Simulation summary

Q: What does DFT-PBEsol give for Ge₂SSe in P2₁/m (-2.4% strain applied along the [100] axis)?
A: The CBM effective mass is 0.24 m0.

Task: estimate the DFT-PBE result for Ta₃W₂C₅ in I4/mmm (under 6 GPa pressure).
Answer: a-axis lattice constant 3.119 Å, c-axis length 22.11 Å, crystal density 14.98 g/cm^3, mean nearest-neighbour distance 2.196 Å, smallest first-neighbour distance of tantalum 2.185 Å and longest Ta bond length in the first coordination shell 2.245 Å

Q: What does DFT (LDA) give for Li₃PS₂Se₂ in P2₁?
A: The atomic volume is 19.8 Å3/atom.

Task: estimate the rigid-ion Morse (force field) result for Ba₃Ti₂SnO₉ in Cmmm (remark: without LO-TO splitting).
Answer: ω_max(Γ) 696 cm⁻¹

Q: What does DFT (r2SCAN) give for AlSi₂NbO₈ in I4̄m2?
A: The CBM effective mass is 1.62 m0.

Task: estimate the DFT (LDA) result for KSrFe₄As₄ in C2/m (remark: doubtful: it includes the strain energy of another functional's geometry).
Answer: ΔEf -0.53 eV/atom

Task: estimate the DFT (LDA) result for H₄NF Ih ((0001) in-plane biaxial strain of +1%, no out-of-plane cell relaxation).
Answer: calculated energy gap 5.98 eV

Task: estimate the DFT-PBE result for fcc Fe in Fm-3m (remark: not the ground state).
Answer: Fermi velocity averaged over the Fermi surface 3.669 10⁵ m/s, DOS spin polarization near EF 16.53 %, maximum local spin moment 1.078 μB, VRH shear modulus G 141.4 GPa, Hill-averaged Young's modulus 347.0 GPa and C11 338.3 GPa
Measurements on it find an ordered moment of 0.7 μB (γ, for Fe, neutron diffraction), a Young's modulus of 120 GPa (austenite (fcc), 1185 K, dynamic technique) and a C11 of 154 GPa (γ (fcc), single crystal, 1428 K, adiabatic, approximate). Measurements on Fe (bcc, Im-3m) find a shear modulus of 81.6 GPa.